According to r²SCAN+rVV10, the rhombohedral Ti₂Pt₃Cu₃(101̄0) surface in R32 (10.1 Å film) (remark: doubtful: it includes the strain energy of another functional's geometry) has a surface energy of 2.34 J/m2.
According to LDA, the orthorhombic Ag₂ZnF₅(1 1 0) surface in Cmcm (8.0 Å film) has a surface energy of 0.36 J/m2.
According to r²SCAN+rVV10, the tetragonal CrAu₈(1 1 0) surface in I4/mmm (12.2 Å film) (remark: doubtful: it includes the strain energy of another functional's geometry) has a surface energy of 1.32 J/m2.
At the PET-OMAD-S (machine-learned potential) level, the tetragonal Hf₂Ir(1 0 0) surface in I4/mmm (6.5 Å film) shows a surface energy of 2.41 J/m2.
According to LDA, the tetragonal Ni₂CuAl₃(1 1 0) surface in P4/mmm (8.2 Å film) (remark: doubtful: it includes the strain energy of another functional's geometry) has a surface energy of 1.76 J/m2.
According to PET-MAD-S 1.6 (machine-learned potential), the rhombohedral LuTlPo₂(112̄0) surface in R3̄m (6.6 Å film) has a surface energy of 0.56 J/m2.
According to PBEsol, the orthorhombic HfZr₂Ti₂N₅(0 0 1) surface in Immm (15.6 Å film) has a surface energy of 2.89 J/m2.
At the r2SCAN level, the orthorhombic beryllium silicon nitride(0 1 0) surface (5.7 Å film) shows a surface energy of 2.43 J/m2.
According to r2SCAN, the tetragonal Ni₈In(1 0 0) surface in I4/mmm (7.6 Å film) has a surface energy of 2.30 J/m2.
At the MACE-MPA-0 (machine-learned potential) level, the orthorhombic Mn₂ZrWO₈(1 0 0) surface in Cmmm (9.7 Å film) (remark: not the ground state) shows a surface energy of 1.06 J/m2.
According to CHGNet 0.3.0 (machine-learned potential), the (111) surface of TiRh3 in Pm-3m (6.6 Å film) has a surface energy of 1.38 J/m2.
According to rVV10, the tetragonal CaMnIrGe₂(1 0 0) surface in I4̄m2 (6.0 Å film) (remark: doubtful: it includes the strain energy of another functional's geometry) has a surface energy of 1.43 J/m2.
According to HSE06, the (100) surface of Cs2SnBrI3 in Immm (11.5 Å film) (remark: doubtful: the k-mesh, or the interpolation on it, may be too coarse) has a surface energy of 0.05 J/m2.
According to r²SCAN+D4, the orthorhombic RaMg₂S₃(0 1 0) surface in Immm (13.0 Å film) has a surface energy of 0.57 J/m2.
According to mBEEF, the orthorhombic NbCo(0 1 0) surface in Pnma (4.0 Å film) (remark: doubtful: it includes the strain energy of another functional's geometry) has a surface energy of 2.44 J/m2.
At the r2SCAN level, the rhombohedral Ga₃AlP₂Sb₂(112̄0) surface in R3m (8.2 Å film) shows a surface energy of 0.55 J/m2.
According to PET-OMat-S (machine-learned potential), the rhombohedral Rh₄NiSi₂(0001) surface in R3̄m (13.1 Å film) has a surface energy of 1.76 J/m2.
According to r²SCAN+SOC, the tetragonal SrMg₂PtGa(1 0 0) surface in I4mm (8.7 Å film) (remark: doubtful: it includes the strain energy of another functional's geometry) has a surface energy of 0.93 J/m2.
At the PET-OMAD-S (machine-learned potential) level, the monoclinic iridium diphosphide(0 1 0) surface in P2₁/c (14.5 Å film) shows a surface energy of 1.92 J/m2.
At the r2SCAN level, the orthorhombic plutonium(0 1 0) surface in Fddd (9.7 Å film) shows a surface energy of 2.10 J/m2.
According to BEEF-vdW, the (110) surface of Y5PtTe4 in I4/mmm (8.9 Å film) (remark: doubtful: it includes the strain energy of another functional's geometry) has a surface energy of 0.55 J/m2.
At the GAM level, the tetragonal cobalt distannide(1 0 0) surface in I4/mcm (6.3 Å film) (remark: doubtful: it includes the strain energy of another functional's geometry) shows a surface energy of 1.16 J/m2.
At the r2SCAN level, the tetragonal ScAgTe₂(0 0 1) surface in P4̄2₁m (18.2 Å film) shows a surface energy of 0.32 J/m2.
According to LDA, the (11-20) surface of CuGaTe2 in P3m1 (6.4 Å film) (remark: doubtful: it includes the strain energy of another functional's geometry) has a surface energy of 0.40 J/m2.